Calculations on Be substituting for Co in CoPt3 [Pm-3m] (1 in 8) with HSEsol yield a density of states within about 0.4 eV of the Fermi level of 0.548 states/eV per atom, a spin polarisation near the Fermi level of -1.05 % and a largest spin moment on one atom of 2.473 μB.
With r²SCAN+SOC, we obtain for Hf3In4 [P4/mbm] a density of states within about 0.4 eV of the Fermi level of 0.626 states/eV per atom.